Calculated properties

epsilon-iron monosilicide (space group P2_13, #198) was studied in LDA, where its calculated E_gap (HOMO-LUMO) equals 0.128 eV.
A neutral U-on-Cu antisite in Ba2UCu2S5 (space group C2/m) (30-atom cell) was studied in PBEsol, where its calculated E_gap (HOMO-LUMO) equals 0.000 eV.
Within DD-PBE0, Au substituting for Mg in MgLa2SiO6 (space group I4/m) (1 in 4) is found to have a calculated E_gap (HOMO-LUMO) of 2.689 eV, a M_tot per cell of 1 μ_B and a maximum site-projected spin moment of 0.555 μ_B.
N substituting for O (3-fold site) in CaH12O6Cl2 (space group P321) (1 in 12) was studied in rVV10, where its calculated E_gap (HOMO-LUMO) equals 1.795 eV.
Within GFN1-xTB (tight binding), the point defect Se_{P} in B4N3P (space group Amm2, #38) (substituted fraction x = 1/8) is found to have a calculated E_gap (HOMO-LUMO) of 0.000 eV.
Within r2SCAN, a neutral Cd-on-Sn antisite in PbCdSn2Se4 (space group Pmmm) (32-atom cell) is found to have a calculated E_gap (HOMO-LUMO) of 0.000 eV.
Within N12, the neutral point defect Pb_{Te} (site 1 of 7) in Pb4Sn4SeTe7 (space group Cm, #8) (periodic cell with 48 atoms) (remark: doubtful: the cells may differ in a second way, such as a distortion that only some of them made, so their differences needn't come from the stated change) is found to have a calculated E_gap (HOMO-LUMO) of 0.000 eV.
Sn substituting for Si in hexagonal WSi2 (space group P6222) (16.7% Sn) was studied in PBEsol, where its calculated E_gap (HOMO-LUMO) equals 0.000 eV.
Within LDA, the neutral point defect Se_{Tl} (8-fold site) in Tl2SiSe3 (space group P-1, #2) (periodic cell with 36 atoms) is found to have a calculated E_gap (HOMO-LUMO) of 0.000 eV.
Within r2SCAN, the point defect Mg_{Mn} in Cs2MnF5 (space group P4/mmm, #123) (substituted fraction x = 1/4) (remark: not the ground state) is found to have a calculated E_gap (HOMO-LUMO) of 1.009 eV.
Within HSE12, Ce substituting for Y in 2H-YCuO2 (space group P63/mmc) (1 in 8) is found to have a calculated E_gap (HOMO-LUMO) of 2.928 eV, a M_tot per cell of 1 μ_B and a maximum site-projected spin moment of 0.971 μ_B.
Within r2SCAN+rVV10, the point defect Hg_{Al} (site 1 of 2) in Sc5Al3N8 (space group P2/m, #10) (substituted fraction x = 1/6) (remark: doubtful: the moment doesn't fit the electron count, so bands are partly filled on this k-mesh) is found to have a calculated E_gap (HOMO-LUMO) of 0.000 eV.
The point defect Li_{Ge} (site 2 of 2) in 4H-germanium (dopant: Li, 12.5%) was studied in HSE06, where its calculated E_gap (HOMO-LUMO) equals 0.000 eV.
Within PBEsol, As substituting for Si in MgSiO3 post-perovskite (space group Cmcm) (1 in 12) is found to have a calculated E_gap (HOMO-LUMO) of 0.097 eV.
Within r2SCAN, the point defect As_{Se} in AgAlGeSe4 (space group I-4, #82) (substituted fraction x = 1/20) is found to have a calculated E_gap (HOMO-LUMO) of 0.580 eV.
The point defect Bi_{Si} in Li4Ca2MgSi2N6 (space group C2/m, #12) (substituted fraction x = 1/4) was studied in evGW@r2SCAN, where its calculated E_gap (HOMO-LUMO) equals 2.125 eV.